crystal & space group & case & functional & γ$_{surf}$ [J/m2] \\
\hline
(110) AuGa$_{2}$RhSr surface & P4/nmm & 8.7 Å slab & r2SCAN+D3(BJ)-ATM & 1.26 \\